Simulation summary

* damiaoite (PtIn<sub>2</sub>): r2SCAN mean density of states in a window of roughly ±0.4 eV centred on E<sub>F</sub> 0.366 states/eV per atom